Computed values

formula  case  theory  remark  log10(k_rev/s⁻¹) at 300 °C, per site at unit coverages
reaction Ru(Me-amd)(CO)* → Ru(Me-amd)* + CO* on Ru(10-11)  Me-amd: N,N'-dimethylacetamidinate  harmonic transition-state theory on optB88-vdW//rev-vdW-DF2  the same calculation in rev-vdW-DF2 missed its lab check on barriers  8.7
SiFI_ads → SiF_ads + I_ads on silicon-terminated TaSi2(10-12)  -  harmonic transition-state theory on optB88-vdW//rev-vdW-DF2  the same calculation in rev-vdW-DF2 missed its lab check on barriers; the surface itself rearranges  5.1
surface dissociation step CH(ad) → C(ad) + H(ad) on CoSi(100), Co/Si termination  -  harmonic transition-state theory on rev-vdW-DF2  this method missed its lab check on barriers; the surface itself rearranges  7.0
elementary step Hf(NH2)Cl2* → Hf(NH2)Cl* + Cl* at the Hf/N-terminated (100) surface of HfN  -  harmonic transition-state theory on RPBE//rev-vdW-DF2  the program warned about an electronic state  7.5